Simulation summary

Formula, Symmetry, System, Method, Remark, Isotropic component of the aluminum-27 hyperfine interaction [MHz], ²⁷Al dipolar hyperfine coupling b (A_∥ = a_iso + 2b) [MHz]
wurtzite AlN, P63mc, "S on N's site next to Zr on Al's site, charge 0, spin 1, about C3v symmetry, nucleus: Al with 4 N at 1.87 to 1.96 Å, 2.76 Å from the atom with the most spin, mean of 3 alike", HSE06, the isotropic part lacks core polarization, 1.30, 0.64
corundum (Al2O3), -, "Ga_Al–Zr_Al, charge 0, spin 1/2, about C1 symmetry, nucleus: Al with 6 O at 1.82 to 1.98 Å, 3.64 Å from the atom with the most spin", HSE06, this charge is never the stable one; the isotropic part lacks core polarization, 16.0, 0.91